DFT results

r²SCAN run on Cd2Na3PaS6 in C2/m finished: calculated direct band gap = 1.95 eV, calculated band gap in the presence of spin-orbit coupling = 1.82 eV
HSE06 run on Ag2BaS2 in P-3m1 finished: calculated direct band gap = 1.97 eV, calculated band gap in the presence of spin-orbit coupling = 1.96 eV
HSE06 run on F6NbRb2 in P-3m1 finished: calculated direct band gap = 2.44 eV
HSE06 run on Cs3Re2SF10 in I4/mmm finished: calculated direct band gap = 1.66 eV
HSE06 run on K3Na2O6Os in C2/m finished: calculated direct band gap = 1.39 eV
HSE06 run on Rb2BrF in P4/nmm finished: calculated direct band gap = 5.57 eV, calculated band gap in the presence of spin-orbit coupling = 5.41 eV, calculated minimum vertical band gap in the presence of SOC = 5.41 eV
HSE06 run on F3OSb in Imma finished: calculated direct band gap = 4.09 eV, calculated band gap in the presence of spin-orbit coupling = 4.09 eV, calculated minimum vertical band gap in the presence of SOC = 4.09 eV
GW (G0W0 from r²SCAN) run on AgAuBa4O6 in Cmcm finished: calculated direct band gap = 3.63 eV, quasiparticle renormalization factor Z at the VBM = 0.75, renormalisation factor Z at the conduction-band minimum = 0.77, calculated band gap in the presence of spin-orbit coupling = 3.33 eV, calculated minimum vertical band gap in the presence of SOC = 3.64 eV
HSE06 run on AuGa2NiTe4 in I-4 finished: calculated direct band gap = 0.79 eV
HSE06 run on Al3Ge2O14SbSr3 in P321 finished: calculated direct band gap = 5.55 eV, calculated band gap in the presence of spin-orbit coupling = 5.46 eV, calculated minimum vertical band gap in the presence of SOC = 5.55 eV
HSE06 run on Ca3TeS2 in P-3m1 finished: calculated direct band gap = 2.94 eV, calculated band gap in the presence of spin-orbit coupling = 1.73 eV, calculated minimum vertical band gap in the presence of SOC = 2.89 eV
HSE06 run on Cs3USe4 in P2/c finished: calculated direct band gap = 2.01 eV